| formula | space group | experimental value | theory | shear elastic modulus [GPa] | modulus of elasticity [GPa] |
|---|---|---|---|---|---|
| HfTaV$_2$ReOs | Cm, monoclinic | - | r2SCAN | 91 | 244 |
| aluminum arsenide | P4$_2$/mnm, tetragonal | AlAs (F-43m): shear modulus = 42.4 GPa, Young's modulus = 116 GPa | r2SCAN+rVV10 | 24 | 64 |